AlAs, C substitutional on Al (C_Al), N_defect = 1e20 cm^-3, charge state +1, free-carrier scattering omitted by r2SCAN + T-matrix and Boltzmann transport (remark: this method missed its lab check on dopants that give free carriers; the defect's scattering is probably a little low) → phononic thermal conductivity kph at 200 K 71.9 W/m·K, phononic thermal conductivity kph at 400 K 38.6 W/m·K, phononic thermal conductivity kph at 600 K 26.8 W/m·K